Simulation summary

Within WC, a sheet of Hf2SeSTe2 (remark: doubtful: it includes the strain energy of another functional's geometry) is found to have a ΔE_mix vs. isostructural 2D HfSeTe and 2D HfSTe of -0.786 meV/atom.